First-principles data

According to r2SCAN+D4, the (0001) surface plane of V6MoS14 in #176 has a surface energy of 0.16 J/m².
At the r²SCAN level, the (0001) surface plane of Ba8Zn9Al2Si35 in #146 shows a surface energy of 0.78 J/m².
At the r²SCAN level, the (-111) surface plane of Magnéli phase V8O15 shows a surface energy of 0.98 J/m².
According to LDA, the (001) surface of Ni3Ru2Al6 in Immm (no spin) has a surface energy of 2.19 J/m².
At the r²SCAN level, the (11-21) surface plane of ScInTeO6 in #150 (remark: may be polar) shows a surface energy of 1.30 J/m².
According to r²SCAN, the (0001) surface of Ca3TbAu2As4 in R-3m has a surface energy of 0.98 J/m².
According to r²SCAN, the (011) surface of Hf2Zn2GeSi in Pmn21 has a surface energy of 1.37 J/m².
At the r²SCAN level, the (221) surface of CaAl3 in Pm-3m shows a surface energy of 0.68 J/m².
At the r2SCAN+rVV10 level, the (001) surface plane of CaSnSe2 in #123 shows a surface energy of 0.46 J/m².
At the r²SCAN level, the (110) surface of NaZn2AlTe4 in I-4 shows a surface energy of 0.30 J/m².
At the r²SCAN level, the (100) surface plane of Zr3NbAs4 in #221 shows a surface energy of 0.70 J/m².
At the r²SCAN level, the (131) surface plane of W3BC in #63 shows a surface energy of 2.76 J/m².
According to r²SCAN, the (101) surface plane of zirconium monosulfide in #12 has a surface energy of 0.76 J/m².
According to r2SCAN+U, the (11-20) surface of Cr3MoO6 in R3 has a surface energy of 2.02 J/m².
According to r²SCAN, the (10-2) surface plane of Cu7S4 in #1 has a surface energy of 0.28 J/m².
At the r²SCAN level, the (103) surface plane of TaAu2 in #139 (remark: perhaps lowered by a distortion) shows a surface energy of 1.24 J/m².